Compound, Symmetry, System, expt., Theory, Result
potassium niobium oxide, #99, under +3.6% shear between [110] and [001], -, HSE06, computed energy gap 3.38 eV
zinc-blende lead(II) telluride, #216, -, "PbTe (halite, Fm-3m): electron mass 0.21 m_e (density-of-states)", r²SCAN+D3(BJ), average electron effective mass 0.47 m_0